transition-state theory on HSE06-D3(BJ)//r2SCAN+rVV10 gives the reaction Ge-O-H* + TiCl4 → Ge-O-TiCl3* + HCl (next cycle's ligand exchange; following O-H* + GeCl4 → O-GeCl3* + HCl and then O-GeCl3* + H2O → O-GeCl2(OH)* + HCl and then O-GeCl2(OH)* + H2O → O-GeCl(OH)2* + HCl and then O-GeCl(OH)2* + H2O → O-Ge(OH)3* + HCl; the grafted Ge is bonded to one O of the surface) on α-cristobalite SiO₂(101) surface with 4.9 single silanol groups/nm² (periodic cell with a 1.63 nm² cross section) (remark: r2SCAN+rVV10 missed its lab check on barriers) a log10 of the pseudo-first-order rate constant (s⁻¹) for reaction of a free site with the gas at 1 Torr and 100 °C of 3.3, a log10 of the pseudo-first-order rate constant (s⁻¹) for reaction of a free site with the gas at 1 Torr and 200 °C of 3.0, a log10 of the pseudo-first-order rate constant (s⁻¹) for reaction of a free site with the gas at 1 Torr and 300 °C of 2.8, a log10 of the pseudo-first-order rate constant (s⁻¹) for reaction of a free site with the gas at 1 Torr and 400 °C of 2.6, a log10(k/s⁻¹) from the adsorbed state at 100 °C of 4.4 and a log10(k/s⁻¹) from the adsorbed state at 200 °C of 6.3.